Relaxed structures from a DFT study of interstitial H near the interface of pseudomorphic In0.5Ga0.5As on InP(001)

They can include metastable forms and reference structures, such as a clean host or a free molecule. Learned potentials proposed many of the starting structures, and made any amorphous part.

A periodic cell (As112Ga48HIn144P80, charge -1), relaxed in HSE06:
385
Lattice="11.8138 11.8138 0 -11.8138 11.8138 0 0 0 35.5036" pbc="T T T"
As -1.535 1.568 0.745
As 1.536 4.338 0.745
As -7.443 7.476 0.746
As -1.535 7.476 0.745
As 4.373 7.475 0.746
As -4.372 10.247 0.746
As 1.536 10.246 0.746
As 7.442 10.245 0.746
As -7.442 13.383 0.745
As -1.535 13.384 0.747
As 4.372 13.382 0.746
As -4.372 16.153 0.746
As 1.534 16.153 0.747
As 7.442 16.152 0.745
As -1.535 19.289 0.746
As 1.535 22.059 0.745
In 0 0 2.181
Ga -2.953 2.953 2.229
Ga 2.954 2.954 2.23
In -5.907 5.907 2.179
In 0 5.907 2.18
In 5.907 5.907 2.182
Ga -8.861 8.861 2.231
Ga -2.953 8.861 2.229
Ga 2.954 8.86 2.23
Ga 8.86 8.86 2.231
In -5.907 11.815 2.181
In 0 11.815 2.181
In 5.907 11.813 2.181
Ga -2.954 14.768 2.232
Ga 2.954 14.768 2.23
In -0.001 17.721 2.182
As -1.596 4.452 3.67
As 4.31 4.453 3.673
As -4.309 7.361 3.669
As 1.598 7.36 3.671
As -7.504 10.361 3.672
As -1.597 10.361 3.671
As 4.311 10.359 3.672
As 10.217 10.359 3.673
As -10.216 13.267 3.671
As -4.31 13.268 3.673
As 1.597 13.268 3.672
As 7.505 13.267 3.671
As -1.597 16.267 3.674
As 4.31 16.267 3.672
As -4.309 19.174 3.674
As 1.597 19.175 3.673
In 0.001 2.953 5.12
In -5.906 8.859 5.118
In 0.001 8.861 5.119
In 5.907 8.86 5.123
In -5.906 14.768 5.124
In 0 14.767 5.122
In 5.908 14.766 5.119
In 0 20.673 5.123
Ga -2.954 5.907 5.158
Ga 2.954 5.907 5.162
Ga -8.86 11.814 5.163
Ga -2.953 11.814 5.162
Ga 2.954 11.814 5.161
Ga 8.861 11.814 5.162
Ga -2.953 17.721 5.165
Ga 2.953 17.721 5.162
As -4.323 4.424 6.605
As 1.585 4.421 6.608
As -1.584 7.389 6.604
As 4.323 7.389 6.609
As -10.229 10.33 6.609
As -4.323 10.328 6.606
As 1.585 10.33 6.607
As 7.493 10.33 6.609
As -7.491 13.298 6.609
As -1.584 13.298 6.609
As 4.324 13.297 6.606
As 10.231 13.297 6.608
As -4.322 16.237 6.612
As 1.585 16.237 6.609
As -1.583 19.204 6.612
As 4.324 19.205 6.607
In 0 -0.002 8.083
Ga -2.953 2.956 8.075
Ga 2.955 2.954 8.083
In -0.001 5.906 8.077
In 5.907 5.907 8.085
Ga -8.859 8.86 8.081
Ga -2.953 8.858 8.075
Ga 2.954 8.861 8.079
Ga 8.86 8.861 8.083
In -5.906 11.812 8.08
In 0 11.813 8.08
In 5.907 11.813 8.08
Ga -2.95 14.769 8.085
Ga 2.954 14.766 8.078
In -0.001 17.717 8.085
In 5.904 17.717 8.08
As -1.59 4.429 9.545
As -4.315 7.382 9.541
As 1.59 7.384 9.542
As -7.498 10.336 9.547
As -1.593 10.333 9.541
As 4.316 10.335 9.546
As 10.224 10.335 9.55
As -10.221 13.29 9.547
As -4.315 13.287 9.543
As 1.592 13.292 9.542
As 7.498 13.297 9.54
As 4.312 16.244 9.547
As -4.315 19.199 9.546
As 1.594 19.198 9.544
As 4.317 4.427 9.55
As -1.592 16.244 9.552
In 0.002 2.954 11.019
Ga -2.954 5.907 11.014
Ga 2.953 5.911 11.014
In -5.906 8.857 11.016
In -0.001 8.86 11.015
In 5.908 8.859 11.021
Ga -8.859 11.814 11.022
Ga -2.95 11.812 11.015
Ga 2.953 11.814 11.014
Ga 8.858 11.821 11.009
In -5.895 14.769 11.023
In 0.004 14.765 11.023
In 5.904 14.767 11.017
Ga -2.957 17.725 11.028
Ga 2.945 17.717 11.023
In 0.001 20.665 11.023
As -4.324 4.441 12.482
As 1.587 4.439 12.484
As -1.586 7.375 12.482
As 4.321 7.372 12.483
As -10.229 10.343 12.484
As -4.322 10.341 12.48
As 1.583 10.344 12.479
As 7.491 10.359 12.474
As -7.486 13.281 12.485
As -1.584 13.276 12.475
As 4.321 13.283 12.481
As 10.231 13.283 12.483
As -4.299 16.229 12.486
As 1.571 16.262 12.492
As -1.565 19.175 12.488
As 4.324 19.187 12.481
Ga -2.956 2.954 13.931
Ga -2.952 8.863 13.936
Ga 2.955 8.867 13.933
Ga -8.853 14.769 13.936
Ga 2.941 14.767 13.926
Ga -2.937 20.684 13.903
Ga 2.946 20.661 13.935
In 0 5.907 13.974
In -5.899 11.812 13.98
In 0.003 11.82 13.971
In 5.897 11.809 13.978
In 11.813 11.811 13.979
Ga -2.857 14.807 13.974
In -0.077 17.629 14.037
In -5.899 17.697 13.953
In 5.902 17.718 13.979
As 7.459 7.465 15.338
As -1.597 4.406 15.421
As 4.312 4.41 15.424
As -4.312 7.407 15.421
As 1.595 7.408 15.415
As -7.509 10.311 15.418
As -1.598 10.319 15.42
As 4.285 10.334 15.426
As 10.213 10.318 15.422
As -10.213 13.314 15.42
As -4.287 13.313 15.394
As 1.576 13.336 15.422
As 7.5 13.318 15.415
As 4.3 16.221 15.42
As 1.581 19.193 15.391
As -1.767 16.341 15.534
In -0.084 14.835 16.815
In 0.003 2.952 16.915
Ga -2.955 5.907 16.865
Ga 2.949 5.915 16.869
In -5.913 8.861 16.915
In 0.001 8.865 16.91
In 5.904 8.871 16.908
Ga -8.856 11.815 16.872
Ga -2.957 11.824 16.868
Ga 2.93 11.835 16.852
Ga 8.854 11.824 16.868
In -5.899 14.74 16.886
In 5.898 14.767 16.91
Ga 2.934 17.721 16.866
In 0.031 20.683 16.886
Ga -3.458 18.266 17.402
As -4.376 4.52 18.347
As 1.535 4.519 18.349
As -1.534 7.293 18.347
As 4.362 7.29 18.344
H 7.394 7.398 18.335
As -10.276 10.437 18.35
As -4.374 10.427 18.347
As 1.537 10.43 18.346
As 7.448 10.445 18.346
As -7.44 13.202 18.348
As -1.511 13.203 18.328
As 4.367 13.197 18.346
As 10.282 13.202 18.35
As 1.517 16.308 18.323
As 4.365 19.104 18.346
As -4.41 16.239 18.406
As -1.428 19.171 18.417
In -2.955 2.953 19.905
In 2.958 2.958 19.911
In -2.956 8.861 19.904
In 2.953 8.853 19.897
In 8.876 8.874 19.911
In -0.001 11.817 19.94
In 5.911 11.817 19.945
In -2.926 14.73 19.918
In 2.942 14.767 19.889
In -5.913 17.701 19.95
In 5.9 17.721 19.949
In 2.951 20.674 19.904
In 0.001 5.907 19.951
In -5.906 11.815 19.951
In 11.81 11.813 19.959
In 0.037 17.695 19.968
P 1.471 1.501 21.407
P -1.472 4.411 21.406
P 4.412 4.414 21.429
P -4.439 7.404 21.404
P 1.466 7.408 21.409
P 7.379 7.403 21.404
P -7.379 10.317 21.406
P -1.473 10.318 21.403
P 4.439 10.312 21.399
P 10.339 10.345 21.435
P -4.437 13.301 21.419
P 1.471 13.309 21.404
P 7.374 13.318 21.409
P -1.469 16.22 21.413
P 4.427 16.222 21.401
P 1.481 19.221 21.42
In -0.001 2.956 22.899
In -2.956 5.908 22.86
In 2.939 5.909 22.874
In -5.908 8.861 22.896
In -0.004 8.863 22.896
In 5.913 8.854 22.89
In -8.862 11.816 22.861
In -2.956 11.806 22.867
In 2.957 11.81 22.852
In 8.859 11.833 22.877
In -5.913 14.77 22.895
In 0.002 14.765 22.897
In 5.901 14.772 22.894
In -2.959 17.727 22.856
In 2.96 17.723 22.867
In -0.003 20.683 22.897
P -1.482 1.484 24.369
P -4.429 4.44 24.356
P 1.471 4.439 24.367
P -1.485 7.378 24.356
P 4.422 7.381 24.355
P -10.331 10.347 24.359
P -4.428 10.339 24.361
P 1.482 10.345 24.352
P 7.385 10.348 24.355
P -7.39 13.283 24.358
P -1.481 13.281 24.355
P 4.423 13.283 24.352
P -4.426 16.25 24.353
P 1.484 16.25 24.356
P -1.48 19.192 24.353
P 4.429 19.193 24.361
In 0 0.003 25.827
In -2.957 2.962 25.833
In 2.951 2.954 25.826
In -5.905 5.909 25.83
In -0.008 5.91 25.833
In 5.905 5.907 25.82
In -8.86 8.863 25.827
In -2.955 8.858 25.83
In 2.952 8.862 25.824
In 8.86 8.863 25.82
In -5.909 11.814 25.827
In 0.001 11.813 25.824
In 5.905 11.815 25.825
In -2.955 14.767 25.821
In 2.954 14.766 25.824
In 0 17.722 25.822
P 1.475 1.478 27.305
P -1.48 4.436 27.312
P 4.431 4.432 27.3
P -4.432 7.384 27.308
P 1.474 7.387 27.303
P 7.381 7.385 27.297
P -7.383 10.338 27.305
P -1.475 10.338 27.302
P 4.429 10.339 27.302
P 10.337 10.338 27.3
P -4.432 13.291 27.301
P 1.475 13.291 27.301
P 7.379 13.292 27.303
P -1.476 16.244 27.298
P 4.431 16.244 27.302
P 1.475 19.198 27.301
In -0.001 2.955 28.774
In -2.956 5.91 28.782
In 2.953 5.908 28.771
In -5.908 8.862 28.775
In -0.001 8.862 28.774
In 5.907 8.861 28.768
In -8.861 11.815 28.774
In -2.954 11.815 28.772
In 2.952 11.815 28.773
In 8.859 11.815 28.771
In -5.907 14.769 28.77
In -0.001 14.769 28.769
In 5.905 14.768 28.774
In -2.954 17.722 28.768
In 2.953 17.721 28.772
In -0.001 20.675 28.77
P -1.483 1.484 30.248
P 1.482 4.425 30.248
P -7.39 7.391 30.248
P 4.425 7.392 30.245
P -4.425 10.332 30.249
P 1.481 10.332 30.249
P 7.388 10.33 30.245
P -7.388 13.299 30.247
P -1.482 13.299 30.246
P 4.423 13.298 30.249
P -4.425 16.238 30.244
P 1.481 16.237 30.246
P -1.483 19.205 30.244
P 1.48 22.144 30.247
P -1.482 7.394 30.252
P 7.386 16.237 30.252
In -0.001 0 31.7
In -2.954 2.953 31.739
In 2.954 2.955 31.737
In -5.909 5.908 31.703
In 0.001 5.908 31.702
In 5.907 5.908 31.698
In -8.862 8.861 31.738
In -2.954 8.863 31.74
In 2.954 8.861 31.736
In 8.86 8.861 31.735
In -5.907 11.816 31.701
In -0.001 11.816 31.701
In 5.907 11.813 31.7
In -2.954 14.769 31.735
In 2.952 14.768 31.738
In -0.001 17.722 31.698
P -1.471 4.452 33.195
P 4.437 4.453 33.194
P -4.437 7.364 33.196
P 1.472 7.363 33.195
P -7.378 10.359 33.194
P -1.471 10.361 33.196
P 4.436 10.358 33.195
P 10.342 10.358 33.194
P -10.343 13.27 33.194
P -4.436 13.271 33.194
P 1.47 13.27 33.195
P 7.377 13.268 33.195
P -1.471 16.266 33.194
P 4.434 16.265 33.196
P -4.436 19.176 33.193
P 1.469 19.176 33.194
In 0 2.953 34.646
In -5.908 8.862 34.647
In 0.001 8.861 34.646
In 5.907 8.86 34.646
In -5.907 14.769 34.646
In -0.001 14.769 34.647
In 5.906 14.767 34.646
In -0.001 20.674 34.646
In -2.954 5.908 34.693
In 2.954 5.907 34.693
In -8.861 11.814 34.692
In -2.954 11.816 34.694
In 2.953 11.814 34.692
In 8.86 11.813 34.693
In -2.954 17.721 34.692
In 2.952 17.721 34.693
